Calculated properties

trigonal AlB2Sb2P [#156]
functional: PBE
theoretical band gap: 0.0 eV

B1 titanium monoxide
functional: MACE-MPA-0 (machine-learned potential)
K_0: 218 GPa

cubic SnO (stannous oxide) [#216]
functional: SevenNet-l3i5 (machine-learned potential)
remark: doubtful: it includes the strain energy of another functional's geometry
ΔE_f: -0.8 eV atom⁻¹
experimental value: SnO (P4/nmm): formation enthalpy = -68.4 kcal/mol (single crystal, 298 K)

rhombohedral Ca2O [#166], using the Ca2N cell parameters
functional: PBE+D3(BJ)
mean nearest-neighbour (NN) spacing: 2.502 Å
average of the 6 shortest interatomic distances from the O site: 2.502 Å